[PBE+D3(BJ)] SnPtS₄ in C2/m, No. 12, +2% (100) biaxial strain: conduction-band effective mass = 0.39 m₀
[PBE] Au₄Ga₄Se₆TeS in Amm2, No. 38: conduction-band effective mass = 0.50 m₀